Simulation summary

An O atom (bonded to 1 In and 2 Ga; 3.29 Å from the defect) at an O vacancy (charge +2; the missing O was bonded to 1 In, 1 Ga and 2 Zn; nearest metals Zn at 1.8 Å, Zn at 1.8 Å, Ga at 2.7 Å, In at 3.0 Å and Zn at 3.0 Å) in amorphous InGaZnO4 (cooled at 3 K/ps) was studied in LAK on r2SCAN geometries (remark: such values missed their lab check; a learned potential made the glass; includes a lasting rearrangement of the glass), where its C_Q (e²qQ/h) of ¹⁷O equals 3.35 MHz.